SnO (space group Fm-3m) by PBE → polycrystalline longitudinal sound velocity 4.321 km s⁻¹, polycrystalline transverse sound velocity 1.895 km s⁻¹, Debye temperature derived from elastic moduli 248.9 K [experiment: SnO (P4/nmm): Debye temperature 204 K (crystalline, from Sn-119 recoil-free fraction, Mossbauer f-factor)]
Ta3NbO10 (space group Cm), +0.75% biaxial strain in the (100) plane by PBEsol (remark: doubtful) → directional harmonic mean hole mass ⟨1/mh*⟩⁻¹ 2.092 m₀
Ga2Ni2Sn (space group P4/mbm), on the lattice of Hf2Ni2Sn by PBE → mean nearest-neighbor separation 2.665 Å, avg. NN distance at the Ga site (6 neighbors) 2.673 Å
Ta3CN2 (space group Amm2), +0.8% uniaxial strain along [100] by PBE (remark: doubtful: the average over energy may be far from the value at the Fermi level itself, and can even change the other way) → DOS near EF (about ±0.2 eV) 0.224 states/eV per atom
rhombohedral Zn2SnGeO6 (space group R3, No. 146), +1.5% biaxial strain in the (0001) plane by GLLB-SC (remark: doubtful) → directional harmonic mean hole mass ⟨1/mh*⟩⁻¹ 3.622 m₀
InAlSb2 (space group P-4m2), -2.25% biaxial strain in the (001) plane by PBE → average volume per atom 32.3 Å³ per atom
orthorhombic KScZr2O6 (space group Amm2, No. 38), at 16 GPa by PBEsol → first-shell K bond distance (max.) 3.481 Å, relative change in volume ΔV/V0 -9.373 %
tetragonal La4PbSb2 (space group I-42d, No. 122), +1.6% biaxial strain in the (001) plane by PBE → E(ε) − E(0) 5.166 meV atom⁻¹, half-trace of the in-plane stress tensor (compression negative) 1.454 GPa
orthorhombic Co2NiPt2CuAl6 (space group Pmm2, No. 25), +1.6% uniaxial strain along [001] by PBEsol → unit-cell parameter a 3.070 Å, unit cell dimension b 4.062 Å, unit-cell parameter c 12.33 Å, mass per unit volume 8.558 g/cm³, mean nearest-neighbor separation 2.510 Å, shortest bond length from Co to its first coordination sphere 2.456 Å
monoclinic SnSSe (space group Cc, No. 9), +0.8% uniaxial strain along [010] by PBEsol → E(ε) − E(0) 0.011 meV atom⁻¹, uniaxial tensile stress (negative in compression) 0.053 GPa
monoclinic Cu3In2AlO6 (space group C2/m, No. 12) by MACE-MPA-0 (machine-learned potential) → frequency of the lowest Γ-point optical mode (negative values denote imaginary frequencies) 73.77 cm-1
rhombohedral Cd4MnS5 (space group R3m, No. 160), -1% biaxial strain in the (0001) plane by PET-OMat-S (machine-learned potential) → E(ε) − E(0) 1.503 meV atom⁻¹, half-trace of the in-plane stress tensor (compression negative) -0.954 GPa
BiTeI, sheet, +1% biaxial strain in its plane by MACE-MPA-0 (machine-learned potential) → E(ε) − E(0) 1.083 meV atom⁻¹, mean in-plane 2D stress (positive = tensile) 0.299 N/m
half-Heusler LuNiBi (space group F-43m, No. 216) by PET-OMat-S+D3(BJ) (machine-learned potential) → polycrystalline longitudinal sound velocity 3.850 km s⁻¹, polycrystalline transverse sound velocity 2.295 km s⁻¹, Debye temperature derived from elastic moduli 274.3 K
CaTlAlN2 (space group Cm) by PBEsol (remark: doubtful) → electron effective mass 0.60 m₀
La2Mg3Cd5 (space group Amm2) by PET-OMat-S (machine-learned potential) → average volume per atom 26.5 Å³ per atom